DFT results

We ran MS1 on Hf-site vanadium in CrHfSi (Pnma, orthorhombic) (sublattice concentration 1/8) (remark: doubtful: it includes the strain energy of another functional's geometry) and found that its substitution energy E$_{sub}$ is 1.03 eV.
We ran rVV10 on a $\mathrm{Al_{C}}$ center in copper(I) dicyanamide (Cmcm, orthorhombic) (sublattice concentration 1/12) and found that its substitution energy E$_{sub}$ is 0.13 eV.
We ran HSE06 on Se substituting for N in Zr2InN (P63/mmc) (1 in 8) (remark: doubtful: it includes the strain energy of another functional's geometry) and found that its substitution energy E$_{sub}$ is 3.13 eV.
We ran r²SCAN on a $\mathrm{Na_{Ca}}$ center in In$_{2}$Ag$_{2}$Ca (Fmmm, orthorhombic) (sublattice concentration 1/6) (remark: doubtful: it includes the strain energy of another functional's geometry) and found that its substitution energy E$_{sub}$ is 1.17 eV.
We ran PBEsol on S substituting for B in Pt3B (P6322) (1 in 6) (remark: doubtful) and found that its substitution energy E$_{sub}$ is 1.83 eV.
When a $\mathrm{Ga_{Sn}}$ center in SnGe$_{3}$ (I$\bar{4}$2d, tetragonal) (sublattice concentration 1/8) is calculated with r²SCAN+SOC (remark: doubtful: it includes the strain energy of another functional's geometry), the substitution energy E$_{sub}$ is -0.04 eV.
We ran PBEsol on a $\mathrm{Se_{Sb}}$ center (site 2 of 3) in In$_{5}$As$_{2}$Sb$_{3}$ (Cm, monoclinic) (sublattice concentration 1/9) (remark: doubtful) and found that its substitution energy E$_{sub}$ is -0.60 eV.
When a $\mathrm{In_{Al}}$ center in AlAg (Fd$\bar{3}$m, cubic) (sublattice concentration 1/16) is calculated with HSE06, the substitution energy E$_{sub}$ is 0.24 eV.
When a $\mathrm{Sc_{Zr}}$ center (12-fold site) in Zr$_{5}$Te$_{4}$ (I4/m, tetragonal) (sublattice concentration 1/15) is calculated with PBEsol, the substitution energy E$_{sub}$ is 0.26 eV.
When a $\mathrm{W_{Ta}}$ center (6-fold site) in Ta$_{2}$Zr (P6$_{3}$/mmc, hexagonal) (sublattice concentration 1/24) is calculated with PBEsol, the substitution energy E$_{sub}$ is -0.28 eV.
When a $\mathrm{Sr_{Eu}}$ center in PdEuKO$_{3}$ (C2/m, monoclinic) (sublattice concentration 1/6) is calculated with PET-OMat-S+D3(BJ) (machine-learned potential), the substitution energy E$_{sub}$ is 1.22 eV.
We ran HSE06 on a $\mathrm{As_{Ge}}$ center in Sr$_{4}$GeTeI$_{2}$ (P2/m, monoclinic) (sublattice concentration 1/4) and found that its substitution energy E$_{sub}$ is -1.47 eV.
When a $\mathrm{In_{Al}}$ center (3-fold site) in Al$_{3}$YC$_{3}$ (P6$_{3}$/mmc, hexagonal) (sublattice concentration 1/18) is calculated with PBEsol, the substitution energy E$_{sub}$ is 2.43 eV.
When a $\mathrm{Si_{In}}$ center in InAgPdHf (F$\bar{4}$3m, cubic) (sublattice concentration 1/8) is calculated with vdW-DF (remark: doubtful: it includes the strain energy of another functional's geometry), the substitution energy E$_{sub}$ is 0.39 eV.
When Mo substituting for Nb (site 3 of 3) in Nb5V (C2/m) (1 in 20) is calculated with PBEsol, the substitution energy E$_{sub}$ is -0.27 eV.
When a $\mathrm{S_{O}}$ center (site 4 of 4) in monoclinic lanthanum tantalate (sublattice concentration 1/16) is calculated with SevenNet-l3i5 (machine-learned potential), the substitution energy E$_{sub}$ is 3.51 eV.
When a $\mathrm{F_{O}}$ center (site 4 of 8) in Ti$_{4}$LaCa$_{3}$O$_{12}$ (Pm, monoclinic) (sublattice concentration 1/24) is calculated with r²SCAN, the substitution energy E$_{sub}$ is 0.36 eV.
We ran MACE-MPA-0 (machine-learned potential) on a $\mathrm{Pt_{Fe}}$ center in Fe$_{4}$ScP$_{2}$ (P4$_{2}$/mnm, tetragonal) (sublattice concentration 1/16) and found that its substitution energy E$_{sub}$ is 0.05 eV.
When As substituting for Se (site 1 of 5) in Mg2Cd3Se5 (Cm) (1 in 15) is calculated with PET-OMat-S (machine-learned potential), the substitution energy E$_{sub}$ is 1.88 eV.
We ran HSE06 on a $\mathrm{La_{Ca}}$ center in α-ThSi2-type calcium disilicide (sublattice concentration 1/10) (remark: doubtful: it includes the strain energy of another functional's geometry) and found that its substitution energy E$_{sub}$ is -1.26 eV.
We ran r²SCAN on a $\mathrm{Pt_{Ta}}$ center in cubic Laves phase Cr$_{2}$Ta (sublattice concentration 1/8) and found that its substitution energy E$_{sub}$ is 0.08 eV.
When a $\mathrm{Ge_{C}}$ center in ScLiC$_{2}$O$_{6}$ (R$\bar{3}$, rhombohedral) (sublattice concentration 1/8) is calculated with MACE-MPA-0 (machine-learned potential), the substitution energy E$_{sub}$ is 1.05 eV.
We ran AM05 on a $\mathrm{In_{Ga}}$ center (site 1 of 4) in Ga$_{6}$P$_{2}$As$_{3}$Sb (Pmm2, orthorhombic) (sublattice concentration 1/12) (remark: doubtful: it includes the strain energy of another functional's geometry) and found that its substitution energy E$_{sub}$ is 0.41 eV.
We ran r²SCAN on Sb substituting for Si in orthorhombic ZnSiN2 (Pna21) (1 in 8) and found that its substitution energy E$_{sub}$ is 6.58 eV.
When Co substituting for Pd in PdCuGaO4 (Imma) (1 in 4) is calculated with r²SCAN, the substitution energy E$_{sub}$ is -2.02 eV.
We ran r²SCAN+SOC on Ge substituting for Ga in Ag6ZnGa (P4/mmm) (1 in 4) and found that its substitution energy E$_{sub}$ is 0.60 eV.
We ran vdW-DF2 on Rh substituting for Si (next to 6 Co and 3 Ti) in TiCoSi (P31m) (1 in 9) and found that its substitution energy E$_{sub}$ is 1.10 eV.
We ran r²SCAN on a $\mathrm{In_{Si}}$ center in SnBe$_{2}$SiP$_{4}$ (I$\bar{4}$, tetragonal) (sublattice concentration 1/5) and found that its substitution energy E$_{sub}$ is 1.10 eV.
When a $\mathrm{Li_{V}}$ center (site 1 of 3) in pentavanadium octasulfide (C2/m, monoclinic) (sublattice concentration 1/10) is calculated with r²SCAN+rVV10, the substitution energy E$_{sub}$ is 0.85 eV.
We ran PBEsol+D3(BJ) on a $\mathrm{Ge_{P}}$ center (site 3 of 4) in In$_{4}$P$_{2}$AsSb (Cm, monoclinic) (sublattice concentration 1/8) (remark: doubtful: it includes the strain energy of another functional's geometry) and found that its substitution energy E$_{sub}$ is 1.02 eV.
We ran PBEsol on a $\mathrm{Zn_{Al}}$ center (next to 6 Al and 6 Mn) in Al$_{2}$Mn (Cmcm, orthorhombic) (sublattice concentration 1/24) (remark: not the ground state) and found that its substitution energy E$_{sub}$ is 0.52 eV.
We ran r²SCAN+D3(BJ)-ATM on a $\mathrm{Ir_{Sc}}$ center in monoclinic wolframite scandium niobate (sublattice concentration 1/8) and found that its substitution energy E$_{sub}$ is 8.77 eV.